Computed values

At the Slack's formula on r2SCAN+U's elastic constants level, RaNiO3 (P6_3/mmc, No. 194) shows a lattice thermal conductivity at 300 K by Slack's formula of 1.6 W/(m K).

At the Slack's formula on r2SCAN+U's elastic constants level, K4Cu3O2(BO3) (P21/m) shows a lattice thermal conductivity at 300 K by Slack's formula of 0.2 W/(m K).

According to Slack's formula on r2SCAN+U's elastic constants, FeSbO4 (Cmmm, No. 65) has a lattice thermal conductivity at 300 K by Slack's formula of 22.1 W/(m K).

At the Slack's formula on r2SCAN's elastic constants level, TlBiO3 (R3c, No. 161) shows a lattice thermal conductivity at 300 K by Slack's formula of 0.2 W/(m K).

At the Slack's formula on r2SCAN+rVV10's elastic constants level, Be6Al4Si8C11N4 (P3m1, No. 156) shows a lattice thermal conductivity at 300 K by Slack's formula of 46.1 W/(m K).

At the Slack's formula on r2SCAN+U's elastic constants level, delafossite LaCuO2 (R-3m, No. 166) shows a lattice thermal conductivity at 300 K by Slack's formula of 2.2 W/(m K).

At the Slack's formula on r2SCAN's elastic constants level, CoAl5Te3O18 (C2/m, No. 12) shows a lattice thermal conductivity at 300 K by Slack's formula of 11.8 W/(m K).

According to Slack's formula on r2SCAN's elastic constants, LuVIr2Sb2 (I-42d, No. 122) has a lattice thermal conductivity at 300 K by Slack's formula of 5.7 W/(m K).

According to Slack's formula on r2SCAN+U's elastic constants, NiO2 (Fd-3m) has a lattice thermal conductivity at 300 K by Slack's formula of 11.4 W/(m K).

At the Slack's formula on r2SCAN's elastic constants level, ScAlO3 (C2/m, No. 12) shows a lattice thermal conductivity at 300 K by Slack's formula of 15.9 W/(m K).

At the Slack's formula on r2SCAN's elastic constants level, Rb4SnO4 (P2_12_12_1, No. 19) shows a lattice thermal conductivity at 300 K by Slack's formula of 0.3 W/(m K).

At the Slack's formula on r2SCAN+U's elastic constants level, BaCu2O4 (Fmmm) shows a lattice thermal conductivity at 300 K by Slack's formula of 0.9 W/(m K).